First-principles data

GGA-PBEsol gives orthorhombic ZrTaC$_{2}$ [Pmmn] a N(E) within ~0.2 eV of E$_{F}$ of 0.278 states/eV per atom, a VRH shear modulus G of 202.3 GPa, an E$_{Hill}$ of 491.7 GPa, a ν$_{H}$ of 0.215, a polycrystalline longitudinal sound velocity of 7.306 km/s and a S-wave velocity of the polycrystalline material of 4.400 km/s. SOGGA predicts that rhombohedral Au$_{2}$CuSb$_{2}$Sn [R3m] has a N(E) within ~0.2 eV of E$_{F}$ of 0.340 states/eV per atom.